Computed values

[PBEsol ΔSCF on r²SCAN+rVV10 geometries] hydroxylated α-cristobalite SiO2(101) (single silanols, 4.9 OH/nm²), C atom (bonded to 3 H and C; one of 10 alike) of intact adsorbed bis(N,N'-diisopropylacetamidinato)magnesium, at a coverage of 0.61/nm² (remark: not checked against measurements; at best metastable, as a reacted form is lower): core-level C 1s binding-energy shift (relative to C bonded to 3 H and C in gaseous Mg(iPr-amd)2, a mean over 10 such atoms) = -0.06 eV
[PBEsol ΔSCF on r²SCAN+rVV10 geometries] hydroxylated (-111) face of monoclinic-phase HfO2 bearing 2.3 terminal and 2.3 bridging OH groups per square nanometer, C atom (in C2H7HfNO; bonded to 3 H and N; one of 2 alike) of the adsorbed product of the step (O)2Hf(NMe2)2* + H2O → (O)2Hf(NMe2)(OH)* + HNMe2 (earlier: Hf(NMe2)4 binds at O-H and loses NMe2 as HNMe2, then the grafted group loses NMe2 as HNMe2 to another O-H), at a coverage of 0.76/nm² (remark: not checked against measurements; the product may have lower forms): carbon 1s core-electron binding-energy shift relative to C bonded to 3 H and N in gaseous Hf(NMe2)4, averaged over 8 such atoms = -0.43 eV